First-principles data

r2SCAN predicts that the AgCo (10-10) surface in P-3m1, No. 164 (7.0 Å film) has an electronic DOS in a window of about ±0.2 eV centered on the Fermi energy of 0.609 states/eV per atom, an electron spin polarization in an energy window around EF of -56.25 % and a maximum spin magnetic moment on a single atom of 2.126 μB. PBEsol gives a film, in (100) orientation, of Pt4La4Sr (about 10 Å thick (on the ordered crystal's own axes), with Sc for the outermost La) an electronic DOS in a window of about ±0.2 eV centered on the Fermi energy of 0.717 states/eV per atom.